{"compound": "a-Al2O3/a-In3GaZn2O8 stack", "system": "Zn atom (bonded to 4 O at 1.91 to 2.00 Å; 2.4 Å from the defect's centre; 6.6 Å into the amorphous In3GaZn2O8 from the interface) at interstitial H (charge +1; 6.8 Å into the amorphous In3GaZn2O8 from the interface) in a stack", "method": "HSE06", "remark": "one small model of the interface", "zinc partial atomic charge (IAO scheme, ground state) [e]": 1.52}